| formula | system | functional | remark | Si 2p3/2 CLS (reference: Si bonded to 2 H and 2 Cl in SiH₂Cl₂ gas) [eV] |
|---|---|---|---|---|
| SiO₂(101) (α-cristobalite, single SiOH: 4.9 nm⁻²) | Si atom (in ClH2Si; bonded to 2 H and Cl, and to O of the surface) of the adsorbed product of the step O-SiMe3* + SiH2Cl2 → O-SiH2Cl* + SiMe3Cl (earlier: SiMe3(NMe2) binds at O-H and loses NMe2 as HNMe2), adsorbed at an areal density of 0.61/nm² | HSE06 ΔSCF on r2SCAN+rVV10 geometries | not checked against measurements; the product may have lower forms | -0.54 |